Compound & Theory & Remark & Result \\
\hline
Rh(PF$_3$)$_3$/Rh(111) & optB88-vdW//rev-vdW-DF2 & the same calculation in rev-vdW-DF2 missed its lab check; a bond is so stretched that an adsorbate may be little more than its pieces; some starts fell apart, so it may be short-lived & formation energy relative to Rh(s), HF(g), PH$_3$(g) and H$_2$(g) -8.30 eV \\
Mo(HF)(NH)F$_2$* on the Mo/N-terminated β-Mo$_2$N(001) surface & optB88-vdW//rev-vdW-DF2 & the same calculation in rev-vdW-DF2 missed its lab check; some starts fell apart, so it may be short-lived & formation energy relative to Mo(s), HF(g), NH$_3$(g) and H$_2$(g) -3.20 eV \\